First-principles data

RPBE at r2SCAN's lattice run on elemental silicon, Au–B complex (Au_Si–B_Si), charge +1, C3v symmetry, local vibrational mode: the only one, 2-fold degenerate finished: ω_harm (64-site cell, 1 k-point) = 637 cm⁻¹
rev-vdW-DF2 run on Q³ α-cristobalite SiO₂(101) surface (4.9 SiOH nm⁻²), band of the skeletal bend at C bonded to Mo and O (mixed with the skeletal bend at Mo bonded to five C and O; the 2nd highest in wavenumber of 4 such; 3 modes per cell) at the reacting site after the step Mo(CO)6 → Mo(CO)5* + CO, 1.6 nm² cell (remark: such values missed their lab check in r2SCAN+rVV10; the product may have lower forms) finished: intensity-weighted centroid of the harmonic frequencies = 536 cm⁻¹